Simulation summary

Crystal	Symmetry	Theory	net spin moment [μB/atom]
NbVO5	P4/n	DFT (r2SCAN)	0.0
Zr3Ga	Pmma, no. 51	DFT (r2SCAN)	0.0